DFT results

[vdW-DF2] B₂H₆ adsorbed on the bare (0001) facet of Ru, coverage 0.99 per nm², reacted: split into B2H5 (on Ru) and H (on Ru), 2 B-H bonds opened (remark: the same calculation in r2SCAN+rVV10 missed its lab check): reactive adsorption energy relative to the gas-phase molecule (negative = exothermic) = -1.58 eV
[HSE06 on r²SCAN geometries] amorphous InGaZnO₄ generated with a cooling rate of 270 K/ps, Zn atom (bonded to 5 O; 2.89 Å from the defect) at interstitial H (charge -1; as H on metal; nearest metals Zn at 1.6 Å, In at 1.9 Å, Zn at 2.9 Å, In at 3.1 Å and Ga at 3.2 Å) (remark: such values missed their lab check; a learned potential made the glass; usually not the lowest form at this charge): zinc-67 quadrupolar coupling C_Q = 16.1 MHz
[r²SCAN+rVV10] layered hexagonal (held flat) AlN with B on 16.7% of the cation sites, with the dopants confined to every second basal plane, stress-free, Al40B8N48 cell: volume per cation site = 18.75 Å³, unit-cell c/a ratio = 1.319
[r2SCAN] Cl occupying the oxygen site in amorphous 1:1:4 In-Ga-Zn oxide, mean over sites (remark: a learned potential made the glass; not checked against measurements; the sites that gave a value needn't be typical): reaction energy for filling the oxygen vacancy with ½Cl₂ (charge state 0 → +1, Fermi level at the CBM, negative if favorable) = -2.31 eV, reaction energy for filling the oxygen vacancy with ½Cl₂ (charge state +2 → +1, Fermi level at the CBM, negative if favorable) = -2.26 eV
[HSE06] a Si dangling bond (backed by two Si and one O) near the interface of HfO2/SiO2 on Si(001), 0.5 Å into the Si from interface 4, the lower (001) face of Si against SiO2, total charge 0, reaction: Si-H + NH3 → Si-NH2 + H2 (remark: one path at one site in one model; not checked against measurements): transition-state energy ETS referenced to the isolated neutral passivated dangling bond and NH₃(g) = 1.36 eV
[TASK] W on In's site near the interface of amorphous Al2O3 on bixbyite In2O3(001), 0.9 Å into the bixbyite In2O3 from interface 1 (remark: one site in one model; the same calculation in HSE06 missed its lab check): +3/+2 transition level above the VBM of bixbyite In₂O₃ = 2.04 eV
[scalar-relativistic r²SCAN] isolated neutral F–Tl diatomic system, lowest electronic state found, spin-unrestricted: ⟨S²⟩ value at R = 0.25 Å = 2.01, ⟨S²⟩ value at R = 0.3 Å = 2.01, ⟨S²⟩ value at R = 0.35 Å = 2.01, ⟨S²⟩ value at R = 0.4 Å = 2.01, ⟨S²⟩ value at R = 0.45 Å = 2.01, ⟨S²⟩ value at R = 0.5 Å = 2.01
[transition-state theory on RPBE with r²SCAN+rVV10's prefactor] a single Pd adatom on bare TiN(100) (remark: the same calculation in r2SCAN+rVV10 missed its lab check on barriers; the program warned about an electronic state): hopping rate per path in the easiest direction at 25 °C = 7.4e+08 s⁻¹, hopping rate per path in the easiest direction at 100 °C = 2.8e+09 s⁻¹, hopping rate per path in the easiest direction at 250 °C = 1.3e+10 s⁻¹
[DD-PBE0 on HSE06 geometries] β-silicon nitride, As dopant on a N site (AsN), charge -1, spin 1/2, on the N site with 3 Si at a mean 1.74 Å, about C1 symmetry, nucleus: Si with 3 N at 1.75 to 1.77 Å, 1 As at 2.25 Å and 1 Si at 2.44 Å, with the most spin (remark: this charge is never the stable one): Voronoi atomic spin population ρ = 0.331 electrons
[HSE06] tetragonal zirconia, Cd dopant on a Zr site (CdZr) (remark: the host's gap may be too narrow): (0/-2) level relative to the valence band maximum = 1.52 eV, (0/-2) level's depth below the conduction band minimum = 4.22 eV
[rev-vdW-DF2] Al(EtCp)(CH3) adsorbed on Al/Co-terminated CoAl(110) (remark: this method missed its lab check): formation energy relative to Al(s), CH₄(g) and H₂(g) = 4.64 eV
[ωB97M-V/SMD//B3LYP-D4] Si–Cl cleavage through HF-assisted water attack on SiCl₂(OH)-Cl in aqueous solution, 3 further explicit waters, etchant at 1 mol/L, associative path (remark: this method missed its lab check): reactant complex (RC) electronic energy relative to infinitely separated reactants = -30.0 kJ mol⁻¹, electronic energy of the first transition structure (Si–O formation accompanied by H transfer) measured from the reactants at infinite separation = -17.2 kJ mol⁻¹, electronic energy ΔE of the first intermediate (an adduct) with the separated reactants as zero = -37.8 kJ mol⁻¹, electronic energy of the transition state involving 2 hydrogen transfers (TS2) referenced to the infinitely separated reactants = -24.0 kJ mol⁻¹, ΔEel(separated reactants → adduct IM2) = -47.2 kJ mol⁻¹, electronic energy of the third transition state (Si–Cl bond breaking with hydrogen transfer) with respect to the isolated reactants = -37.4 kJ mol⁻¹